Calculated properties

compound & symmetry & case & theory & remark & result \\
\hline
beta-gallia & - & Li$_{Ga}$-Li$_{Ga}$ complex & DFT-HSE06 & the host may rearrange around Li_Ga–Li_Ga(+1) & (+1/0) charge transition level above the VBM 1.09 eV; donor ionization energy (+1/0) 3.09 eV \\
Ce-Mg-Tl compound CeMgTl & No. 189 & (10$\bar{1}$1) facet, terminated by Mg over Ce & DFT-r2SCAN & - & work function φ 2.9 eV \\